With r²SCAN+rVV10, we obtain for the reaction O-H* + SiMe3(NHSiMe3) → O-SiMe3* + SiMe3(NH2) (SiMe3(NHSiMe3) = hexamethyldisilazane) on methylated a-SiO2 slab modeling SiOCH, bearing 2.8 Si-CH3 groups and 1.4 OH groups per nm² (lateral cell area: 1.45 nm²) (remark: one patch of a glass that a learned potential made; the slab may have a lower form) a Bader charge of the reacting O atom at the transition state of -1.61 e, a Bader charge of the reacting H atom at the transition state of 0.49 e, a Bader charge of the reacting Si atom at the transition state of 2.99 e and a Bader charge of the reacting N atom at the transition state of -1.72 e.